Computed values

Within r2SCAN, a (001)-cut slab of Au1 Ba1 Mg2 (ca. 13 Å thick, in the ordered crystal's own setting, outermost Mg sites occupied by In) is found to have a work function of 3.67 eV.
Within PBEsol, Cd4ZnSe2Te3 (R3m) is found to have an elastic constant C33 of 79.19 GPa, an elastic constant C44 of 13.22 GPa, a Poisson's ratio (Hill average) of 0.348, a longitudinal speed of sound in a polycrystal of 3.431 km/s, a transverse speed of sound in a polycrystal of 1.656 km/s and an elastic Debye temperature of 177.4 K.